- AlGaNiRu (P4mm), (110) face, slab thickness = 4.2 Å: PET-OMat-S (machine-learned potential) E_surf 1.69 J m-2
- corundum-type Ti2O3 (R-3c), (0001) surface, 9.3 Å film: AM05 E_surf 1.82 J m-2
- GeSiTa (C2), (001) face, slab thickness = 13.3 Å: PBE (remark: doubtful: it includes the strain energy of another functional's geometry) E_surf 1.92 J m-2
- CGe3Si2Sn2 (Cm), (010) face, slab thickness = 7.8 Å: PBE E_surf 0.39 J m-2
- niobium monoarsenide (NbAs) (I41md), (100) face, slab thickness = 6.9 Å: PBEsol E_surf 2.49 J m-2
- B2 LiPd, (110) face, slab thickness = 8.3 Å: PBEsol E_surf 1.18 J m-2
- MgZn3O4 (Cm), (010) surface, 6.5 Å film: PBE+D3(BJ) (remark: doubtful: it includes the strain energy of another functional's geometry) E_surf 1.37 J m-2
- PbSe2Ta (P-6m2), (11-20) face, slab thickness = 6.8 Å: PBEsol E_surf 0.96 J m-2
- tetragonal strontium titanium trioxide (I4/mcm), (100) face, slab thickness = 11.1 Å: PBE E_surf 0.87 J m-2
- AuHf2 (I4/mmm), (001) face, slab thickness = 17.3 Å: PW91 (remark: doubtful: it includes the strain energy of another functional's geometry) E_surf 2.69 J m-2
- Ge4NiRu (R-3m), (11-20) face, slab thickness = 4.1 Å: r2SCAN (remark: doubtful: it includes the strain energy of another functional's geometry) E_surf 0.99 J m-2
- L12 Ir3Zr, (111) face, slab thickness = 6.9 Å: PET-OMat-S (machine-learned potential) E_surf 2.19 J m-2
- wurtzite indium monoarsenide, (10-10) face, slab thickness = 3.7 Å: PBEsol+D3 E_surf 0.57 J m-2; vs measured: InAs (F-43m): surface energy 0.43 J/m² (single crystal, (110) face, indentation)
- B2 nickel monoaluminide (Pm-3m), (110) face, slab thickness = 6.0 Å: EAM (force field) E_surf 1.91 J m-2
- dinickel germanide (Ni2Ge) (Pnma), (001) face, slab thickness = 3.6 Å: PBE E_surf 1.47 J m-2
- GaInNSb (R3m), (11-20) face, slab thickness = 5.8 Å: PET-MAD-S 1.6 (machine-learned potential) E_surf 0.48 J m-2
- In3PAs2 (P3m1), (11-20) surface, 6.4 Å film: PBE (remark: doubtful: it includes the strain energy of another functional's geometry) E_surf 0.53 J m-2
- Na2Te (Pnma), (010) surface, 9.6 Å film: r2SCAN (remark: doubtful: it includes the strain energy of another functional's geometry) E_surf 0.35 J m-2
- MnO4V (Pmn21), (100) face, slab thickness = 7.2 Å: PBE E_surf 0.73 J m-2
- tantalum disilicide (TaSi2) (I4/mmm), (110) face, slab thickness = 9.3 Å: PBEsol (remark: doubtful: it includes the strain energy of another functional's geometry) E_surf 2.39 J m-2
- AuCuTi2 (P4mm), (110) face, slab thickness = 4.5 Å: WC (remark: doubtful: it includes the strain energy of another functional's geometry) E_surf 2.02 J m-2
- AlSb (F-43m), (110) surface, 8.8 Å film: r²SCAN+D3(BJ) E_surf 0.77 J m-2
- NiPtSi2 (Pmc21), (010) face, slab thickness = 5.8 Å: AM05 (remark: doubtful: it includes the strain energy of another functional's geometry) E_surf 2.41 J m-2
- AlIn3N6Sc2 (C2/m), (010) face, slab thickness = 14.4 Å: PET-OMAD-S (machine-learned potential) E_surf 1.87 J m-2
- lutetium orthoniobate (LuNbO4) (I41/amd), (110) face, slab thickness = 5.0 Å: PBE (remark: doubtful: it includes the strain energy of another functional's geometry) E_surf 0.79 J m-2
- ditantalum pentoxide (Ta2O5) (Pmmn), (010) face, slab thickness = 13.0 Å: PBEsol E_surf 0.74 J m-2
- C3Hf2Ti (Cmmm), (010) face, slab thickness = 20.3 Å: PBEsol E_surf 1.93 J m-2
- CoNi2Si6 (Immm), (100) face, slab thickness = 5.7 Å: PET-OMat-S (machine-learned potential) E_surf 1.45 J m-2
- Al5GaN6 (P31m), (10-10) face, slab thickness = 14.1 Å: PBEsol E_surf 2.45 J m-2
- ordered Mg0.5Zn0.5Se (R3m), (11-20) face, slab thickness = 12.2 Å: PBEsol E_surf 0.43 J m-2
- pyrite-type palladium diselenide, (100) face, slab thickness = 6.3 Å: PBEsol E_surf 0.32 J m-2
- NbP (I41md), (110) surface, 3.5 Å film: PET-OMat-S (machine-learned potential) E_surf 2.03 J m-2